First-principles data

Crystal; Symmetry; Method; Magnetic moment per atom [μB per atom]; experiment
Fe5Mn3; I4/mmm, #139; PBEsol+SOC; 1.79; -
cubic perovskite TlNiF3; Pm-3m, #221; r2SCAN0; 0.00; TlNiF3 (6H, P63/mmc): saturation moment per atom = 0.084 μB (77 K)